First-principles data

crystal & space group & case & theory & formation enthalpy [eV per atom] & expt. \\
\hline
Ti$_{3}$VRu$_{4}$Os$_{4}$Ge$_{4}$ & No. 215 & - & DFT-PBEsol & -0.47 & - \\
ScMoSbO$_{6}$ & No. 33 & - & r2SCAN+rVV10 & -2.40 & - \\
Ti$_{4}$RuGe & No. 216 & - & DFT-r2SCAN & -0.40 & - \\
InMo2N3 & R-3m & - & DFT-r2SCAN & -0.26 & - \\
B2O2S & P63/m & - & r2SCAN+rVV10 & -1.83 & - \\
Ta$_{2}$Mn$_{3}$Fe & No. 63 & - & DFT-r2SCAN & -0.07 & - \\
Co2NbMoS6 & C2/m & - & r2SCAN+rVV10 & -0.86 & - \\
Pb2AgTlTe2 & P3m1, no. 156 & - & r2SCAN+rVV10 & -0.01 & - \\
BaMn$_{3}$Se$_{4}$ & No. 36 & - & DFT-r2SCAN & -1.27 & - \\
Y5Si2 & C2/m & no spin & DFT-r2SCAN & -0.54 & - \\
BiCuNi$_{2}$O$_{4}$ & No. 64 & no spin & r2SCAN+rVV10 & -0.99 & - \\
Zr$_{3}$Mo$_{2}$Co$_{2}$Si$_{2}$ & No. 129 & - & DFT-r2SCAN & -0.48 & - \\
NbAsS$_{5}$ & No. 2 & - & r2SCAN+rVV10 & -0.56 & - \\
Rh$_{4}$O$_{3}$ & No. 137 & - & DFT-r2SCAN & -0.43 & - \\
Cu$_{2}$O(SeO$_{4}$) & No. 15 & - & DFT-r2SCAN & -0.65 & - \\
NiPd$_{2}$O$_{5}$ & No. 2 & - & r2SCAN+U & -0.72 & - \\
SnWO4 & Pnna & - & r2SCAN+rVV10 & -2.07 & SnWO4 (phase not stated): formation enthalpy = -1163 kJ/mol (298 K) \\
GaMoO$_{3}$ & No. 194 & - & r2SCAN+U & -2.06 & - \\
SnSi & No. 216 & no spin & DFT-r2SCAN & 0.15 & - \\
Cd3In2S6 & R3 & - & r2SCAN+rVV10 & -0.75 & - \\
NiAl3Ge3 & R3m & - & DFT-r2SCAN & -0.15 & - \\
Hg2Zn3Te5 & C2 & - & DFT-r2SCAN & -0.41 & - \\
Pd$_{2}$FeGa & No. 139 & - & DFT-r2SCAN & -0.37 & - \\
Co$_{6}$IrPd & No. 225 & - & DFT-r2SCAN & 0.02 & - \\